DFT results

ScSbSeTe2 (space group R3m) by PBE+D3(BJ) → density 5.996 g/cm³, mean distance to the nearest neighbour 2.861 Å, lattice constant a 4.056 Å, lattice constant c 29.20 Å, mean distance from the Sc site to its 6 nearest neighbours 2.829 Å
ordered MoS0.75Te1.25 (space group Pm) by r2SCAN+D3(BJ) → density 6.539 g/cm³, mean distance to the nearest neighbour 2.567 Å, lattice constant a 6.034 Å, lattice constant b 3.343 Å, lattice constant c 14.13 Å, β of the conventional cell 95.15 °